First-principles data

[GGA-PBEsol] Pt4CoNi in P4/mmm, superlattice period 1 + 1: heat of formation = -0.08 eV atom⁻¹
[GGA-PBEsol] Pd2AlCu in Pmma, superlattice period 4 + 4: heat of formation = -0.55 eV atom⁻¹